{"compound": "Lu2ZnSe4", "space_group": "Pnma, no. 62", "system": "neutral selenium vacancy (V_Se), Se-rich", "method": "DFT (r2SCAN)", "formation energy E_f [eV]": 3.91}
{"compound": "Cu2Nb3O10", "space_group": "P21/c", "system": "neutral O vacancy, O-rich", "method": "DFT (r2SCAN)", "formation energy E_f [eV]": 0.44}
{"compound": "K8Sr8PbSn7HCl38F", "space_group": "P1, no. 1", "system": "neutral tin vacancy (V_Sn), Sn-rich", "method": "r2SCAN+rVV10", "formation energy E_f [eV]": 0.06}
{"compound": "AlSi3N", "space_group": "Cc, no. 9", "system": "neutral nitrogen vacancy (V_N), N-rich", "method": "DFT (r2SCAN)", "formation energy E_f [eV]": 3.11}
{"compound": "MnU2N3", "space_group": "Immm, no. 71", "system": "neutral nitrogen vacancy (V_N), N-rich", "method": "DFT (r2SCAN)", "formation energy E_f [eV]": 2.49}
{"compound": "Ti7Nb2N9", "space_group": "R-3m, no. 166", "system": "neutral nitrogen vacancy (V_N), N-rich", "method": "DFT (r2SCAN)", "formation energy E_f [eV]": 2.99}
{"compound": "ErOs", "space_group": "Pm-3m, no. 221", "system": "neutral osmium vacancy (V_Os), Os-rich", "method": "DFT (r2SCAN)", "formation energy E_f [eV]": -0.23}
{"compound": "Pb3CdRu4O14", "space_group": "C2, no. 5", "system": "neutral oxygen vacancy (V_O), O-rich", "method": "DFT (r2SCAN)", "formation energy E_f [eV]": 1.21}
{"compound": "PbZrO4", "space_group": "I41/a, no. 88", "system": "neutral oxygen vacancy (V_O), O-rich", "method": "DFT (r2SCAN)", "formation energy E_f [eV]": 1.58}
{"compound": "La2RuVO6", "space_group": "P21/c", "system": "neutral O vacancy, O-rich", "method": "DFT (r2SCAN)", "formation energy E_f [eV]": 4.76}
{"compound": "sulvanite copper niobium sulfide", "space_group": "P-43m, no. 215", "system": "neutral niobium vacancy (V_Nb), Nb-rich", "method": "r2SCAN+rVV10", "formation energy E_f [eV]": 6.13}
{"compound": "LiIn5Se4S4", "space_group": "F-43m, no. 216", "system": "neutral indium vacancy (V_In), In-rich", "method": "r2SCAN+rVV10", "formation energy E_f [eV]": 4.07}
{"compound": "Al13TiO7N9", "space_group": "Pm, no. 6", "system": "neutral nitrogen vacancy (V_N), N-rich", "method": "DFT (r2SCAN)", "formation energy E_f [eV]": 5.20}
{"compound": "Pb3Sc4O12", "space_group": "P-1, no. 2", "system": "neutral oxygen vacancy (V_O), O-rich", "method": "DFT (r2SCAN)", "formation energy E_f [eV]": 2.03}
{"compound": "CoAl32N31", "space_group": "P-43m, no. 215", "system": "neutral nitrogen vacancy (V_N), N-rich", "method": "DFT (r2SCAN)", "formation energy E_f [eV]": 2.76}
{"compound": "Bi2SbTe3", "space_group": "P-3m1", "system": "neutral Sb vacancy, Sb-rich", "method": "r2SCAN+rVV10", "formation energy E_f [eV]": 1.85}
{"compound": "ScTi3N4", "space_group": "Cmmm", "system": "neutral N vacancy, N-rich", "method": "DFT (r2SCAN)", "formation energy E_f [eV]": 3.21}
{"compound": "BiIn2S4", "space_group": "Imma", "system": "neutral Bi vacancy, Bi-rich", "method": "r2SCAN+rVV10", "formation energy E_f [eV]": -1.36}
{"compound": "RbCaAu2As2", "space_group": "P63/mmc, no. 194", "system": "neutral calcium vacancy (V_Ca), Ca-rich", "method": "DFT (r2SCAN)", "formation energy E_f [eV]": 4.59}
{"compound": "GaAsO4 (gallium arsenate)", "space_group": "C2221, no. 20", "system": "neutral oxygen vacancy (V_O), O-rich", "method": "DFT (r2SCAN)", "formation energy E_f [eV]": 2.79}
{"compound": "CuGaSi2As4", "space_group": "I-42m, no. 121", "system": "neutral copper vacancy (V_Cu), Cu-rich", "method": "DFT (r2SCAN)", "formation energy E_f [eV]": 0.55}
{"compound": "Tl3Ru4O14", "space_group": "C2, no. 5", "system": "neutral oxygen vacancy (V_O), O-rich", "method": "DFT (r2SCAN)", "formation energy E_f [eV]": 0.80}
{"compound": "MgNiO2", "space_group": "P4/mmm, no. 123", "system": "neutral oxygen vacancy (V_O), O-rich", "method": "r2SCAN+U", "formation energy E_f [eV]": 5.26}
{"compound": "InGaN2", "space_group": "Pna21", "system": "neutral Ga vacancy, Ga-rich", "method": "DFT (r2SCAN)", "formation energy E_f [eV]": 7.38}